According to HSEsol, the (110) surface of Fe2Pt3Ni in P4/mmm (7.6 Å film) (remark: doubtful: it includes the strain energy of another functional's geometry) has a surface energy of 2.23 J/m².
According to r²SCAN+D3(BJ), the (0001) surface of RhZn2Ga in P63/mmc (7.9 Å film) has a surface energy of 1.42 J/m².
According to r²SCAN+SOC, Rh3Ta2(010) in Fdd2 (13.1 Å film) has a surface energy of 2.89 J/m².
According to HISS, NiPt2Fe3(110) in P4/mmm (7.5 Å film) (remark: doubtful: it includes the strain energy of another functional's geometry) has a surface energy of 1.87 J/m².
According to PET-OMat-S (machine-learned potential), CsO2Cl(100) in Cmcm (16.2 Å film) has a surface energy of 0.16 J/m².
According to HSEsol+SOC, Mo5Ta(10-10) in P-3m1 (11.6 Å film) (remark: doubtful: it includes the strain energy of another functional's geometry) has a surface energy of 3.58 J/m².
According to PBEsol, TaCs3O4(100) in I-42m (6.1 Å film) has a surface energy of 0.18 J/m².
According to PET-OMat-S (machine-learned potential), Sn4Au2Pd(010) in C2/m (6.3 Å film) has a surface energy of 0.62 J/m².
According to r2SCAN, V3C(010) in Pnma (16.4 Å film) has a surface energy of 3.24 J/m².
According to PBEsol+SOC, the (110) surface of Cs2RuCl6 in Fm-3m (3.6 Å film) (remark: doubtful: it includes the strain energy of another functional's geometry) has a surface energy of 0.13 J/m².
At the EAM (force field) level, CuPd2Pt3(10-10) in P-3m1 (9.4 Å film) shows a surface energy of 2.28 J/m².
At the PBEsol level, InMgBr3(010) in Pnma (7.8 Å film) shows a surface energy of 0.20 J/m².
At the WC level, In4Ag(100) in I4/m (6.9 Å film) (remark: doubtful: it includes the strain energy of another functional's geometry) shows a surface energy of 0.43 J/m².
At the mBEEF level, the (110) surface of LiTl in Pm-3m (21.7 Å film) (remark: doubtful: it includes the strain energy of another functional's geometry) shows a surface energy of 0.44 J/m².
At the PET-OMat-S (machine-learned potential) level, GaZn3Cu(100) in Cmcm (4.3 Å film) shows a surface energy of 0.72 J/m².
According to HSE12s, In4Ni2Mg(10-11) in R-3m (11.1 Å film) (remark: doubtful: it includes the strain energy of another functional's geometry) has a surface energy of 0.87 J/m².
At the HSE06 level, Sn4Co(001) in I4_1/acd (17.3 Å film) (remark: doubtful: it includes the strain energy of another functional's geometry) shows a surface energy of 0.61 J/m².
According to PBEsol, the (100) surface of NaBTiO4 in I-4 (12.3 Å film) has a surface energy of 1.78 J/m².
At the LDA level, CoZrSi(001) in Pnma (7.0 Å film) (remark: doubtful: it includes the strain energy of another functional's geometry) shows a surface energy of 2.88 J/m².
At the r²SCAN+SOC level, Zn2CdS2Se(10-10) in P6_3mc (10.3 Å film) (remark: doubtful: it includes the strain energy of another functional's geometry) shows a surface energy of 0.38 J/m².
According to PBEsol, AuAsTe(010) in Cm (4.0 Å film) has a surface energy of 0.39 J/m².
According to r²SCAN+rVV10, SiGeO4(010) in Cmmm (6.1 Å film) (remark: doubtful: it includes the strain energy of another functional's geometry) has a surface energy of 1.30 J/m².
At the PET-OMAD-S (machine-learned potential) level, the (010) surface of LaYPt2 in Amm2 (7.6 Å film) shows a surface energy of 1.21 J/m².
At the EAM (force field) level, NiPtFe2(11-20) in R-3m (6.5 Å film) shows a surface energy of 2.36 J/m².
At the r2SCAN level, AlCoRh2(11-20) in P3m1 (4.0 Å film) shows a surface energy of 2.16 J/m².
At the HSE06 level, SnTi2N(11-20) in R3m (7.7 Å film) (remark: doubtful: it includes the strain energy of another functional's geometry) shows a surface energy of 1.48 J/m².
At the r²SCAN+rVV10 level, Ni2Sr2As2N(010) in C2/m (9.9 Å film) shows a surface energy of 1.22 J/m².
At the r²SCAN+SOC level, PdNb3(010) in Cmmm (8.7 Å film) shows a surface energy of 2.25 J/m².
At the PBEsol level, Hg4MgSe5(100) in I-4m2 (6.5 Å film) shows a surface energy of 0.28 J/m².
According to HSE06, the (100) surface of CoNi4Al5 in C2/m (11.7 Å film) (remark: doubtful: it includes the strain energy of another functional's geometry) has a surface energy of 2.02 J/m².
According to r²SCAN+D3(BJ), Zn2AgPd(110) in Fm-3m (4.3 Å film) has a surface energy of 1.39 J/m².
According to r2SCAN, Cu3AgTi2(11-20) in P3m1 (5.4 Å film) has a surface energy of 1.47 J/m².